Al (space group Fm-3m), interstitial N at the 1/2⟨110⟩ 60° dislocation, Burgers vector 1/2⟨110⟩, line along ⟨110⟩, glide plane (111), one defect per 8.5 Å of line / PBEsol / N nearest-neighbour distance at the dislocation core: 1.88 Å / net charge of N at the dislocation core from Löwdin population analysis: -0.92 e / separation between the most favourable binding site and the centre of the dislocation core: 1.9 Å / percentage excess in Voronoi volume at its preferred site in the pristine core: 5.5 %